| crystal | symmetry | system | functional | remark | result |
|---|---|---|---|---|---|
| wurtzite GaN | P63mc | Zn on Ga's site next to Zn on Ga's site, charge 0, spin 1, about Cs symmetry | HSE06 | probably depends on the cell's size | net spin on all the Ga atoms -0.09 electrons; net spin on all the N atoms 2.00 electrons; net spin on all the Zn atoms 0.09 electrons |
| monoclinic Ga2O3 | - | Ir(Ga), charge +2, spin 1, on the Ga site with 6 O at a mean 2.00 Å, about Cs symmetry | DD-PBE0 on HSE06 geometries | - | net spin on all the Ga atoms 0.02 electrons; net spin on all the Ir atoms 1.22 electrons; net spin on all the O atoms 0.76 electrons |